Computed values

AM05 predicts that B2 MgTl has a density of states N(E) averaged over approximately E_F ± 0.2 eV of 0.382 states/eV per atom and an average v_F of 13.03 10⁵ m/s.
PBE predicts that tetragonal CaMgV2P4 [P4/mmm] has a density of states N(E) averaged over approximately E_F ± 0.2 eV of 0.773 states/eV per atom, a spin polarization near the Fermi level of 72.88 % and a max. atomic spin moment m_s of 1.114 Bohr magnetons.